Computed values

NbRu [P4/nmm] by MS-B86bl (remark: doubtful) -> mean Fermi velocity 2.924 10⁵ m/s
AgAl₂S₄ [P-42m] by HSE06 -> computed band gap 0.00 eV